First-principles data

LAK on r2SCAN geometries run on non-crystalline In-Ga oxide of metal composition In:Ga = 1:2, Ga atom (bonded to 4 O at 1.80 to 1.91 Å) (the highest in coupling of 3 such), melt-quench model no. 7, without defects (remark: such values missed their lab check; a learned potential made the glass) finished: quadrupole coupling C_Q of ⁷¹Ga = 16.4 MHz
LAK on r2SCAN geometries run on non-crystalline Ga-Zn oxide of metal composition Ga:Zn = 1:1, Ga atom (bonded to 4 O at 1.82 to 1.90 Å) (the higher in coupling of 2 such), melt-quench model no. 7, without defects (remark: such values missed their lab check; a learned potential made the glass) finished: quadrupole coupling C_Q of ⁷¹Ga = 23.3 MHz
LAK on r2SCAN geometries run on amorphous Ga2O3, Ga atom (neighbours O at 1.83, 1.84, 1.88 and 1.91 Å; nearest metal Ga at 3.06 Å; 2.39 Å from the defect) at interstitial H (charge +1; as a hydroxyl; nearest metals Ga at 2.3 Å, Ga at 2.4 Å, Ga at 2.7 Å, Ga at 2.7 Å and Ga at 3.0 Å) (remark: such values missed their lab check; a learned potential made the glass) finished: quadrupole coupling C_Q of ⁷¹Ga = 20.7 MHz, field-gradient asymmetry η = 0.20
r2SCAN with semicore states run on non-crystalline In-Ga oxide of metal composition In:Ga = 2:1, Ga atom (bonded to 4 O at 1.83 to 1.89 Å), melt-quench model no. 7, without defects (remark: such values missed their lab check; a learned potential made the glass; the sign means little, as η is near 1) finished: quadrupole coupling C_Q of ⁷¹Ga = 14.8 MHz
HSE06 on r2SCAN geometries run on amorphous In-Ga-Zn-O (In:Ga:Zn = 2:3:1), Ga atom (bonded to 4 O; 3.64 Å from the defect) at interstitial H (charge +1; as a hydroxyl; nearest metals Ga at 2.5 Å, Ga at 2.6 Å, Ga at 2.6 Å, Zn at 2.7 Å and In at 2.8 Å) (remark: such values missed their lab check; a learned potential made the glass) finished: quadrupole coupling C_Q of ⁷¹Ga = 16.0 MHz
HSE06 on r2SCAN geometries run on non-crystalline Ga-Zn oxide of metal composition Ga:Zn = 2:1, Ga atom (bonded to 4 O; 3.97 Å from the defect) at interstitial H (charge -1; as a hydroxyl; nearest metals Ga at 2.4 Å, Zn at 2.5 Å, Zn at 3.1 Å, Ga at 3.1 Å and Zn at 3.2 Å) (remark: such values missed their lab check; a learned potential made the glass; it may ionize in a larger cell; metals trap two of the electrons) finished: quadrupole coupling C_Q of ⁷¹Ga = 21.0 MHz
LAK on r2SCAN geometries run on amorphous In-Ga-Zn-O (In:Ga:Zn = 3:2:1), Ga atom (bonded to 4 O; 3.57 Å from the defect) at an O vacancy holding one H (charge +1; as H on metal; the missing O was bonded to 1 In, 1 Ga and 2 Zn; nearest metals In at 2.0 Å, Zn at 2.1 Å, Zn at 2.3 Å, Ga at 2.5 Å and In at 3.6 Å) (remark: such values missed their lab check; a learned potential made the glass; includes a lasting rearrangement of the glass) finished: quadrupole coupling C_Q of ⁷¹Ga = 15.0 MHz
r2SCAN meta-GGA run on non-crystalline In-Ga oxide of metal composition In:Ga = 1:5, Ga atom (bonded to 4 O; 2.57 Å from the defect) at interstitial H (charge -1; as a hydroxyl; nearest metals Ga at 2.5 Å, Ga at 2.6 Å, Ga at 2.8 Å, Ga at 3.0 Å and Ga at 3.2 Å) (remark: such values missed their lab check; a learned potential made the glass; metals trap two of the electrons, and in HSE06 such forms are almost never as stable as charge +1; includes a lasting rearrangement of the glass) finished: quadrupole coupling C_Q of ⁷¹Ga = 24.0 MHz, field-gradient asymmetry η = 0.82